First-principles data

diamond cubic Si, complex formed by the Co interstitial and substitutional In, charge 0, spin 1, about C3v symmetry, nucleus: Co with 9 Si at 2.46 to 2.80 Å and 1 In at 2.57 Å, part of the defect and with the most spin
functional: DD-PBE0 on HSE06 geometries
remark: not checked against measurements
CQ(⁵⁹Co): 16.4 MHz